First-principles data

Within RPBE, a single Bi adatom on bare C54-TiSi2(001) (including any reaction with the surface) (remark: the same calculation in r2SCAN+rVV10 missed its lab check; it reacts with the surface, and a lower structure may well be missing; the thin slab distorts; the surface is metastable, as it has a lower form) is found to have an adatom binding energy Eb, free-atom reference (positive = bound) of 3.00 eV.

Within rev-vdW-DF2, a single W adatom on bare hexagonal La2O3(0001) (unreacted with the surface) (remark: the same calculation in r2SCAN+rVV10 missed its lab check) is found to have an adatom binding energy Eb, free-atom reference (positive = bound) of 2.88 eV.

an isolated Fe adatom on single-layer WS2 (unreacted with the surface) was studied in r2SCAN+rVV10 (remark: this method missed its lab check), where its adatom binding energy Eb, free-atom reference (positive = bound) equals 1.65 eV.

a single Co adatom on α-cristobalite SiO2(101) with 4.9 NH2 per nm² (unreacted with the surface) was studied in r2SCAN+rVV10 (remark: this method missed its lab check; the surface is metastable, as it has a lower form), where its adatom binding energy Eb, free-atom reference (positive = bound) equals 1.52 eV.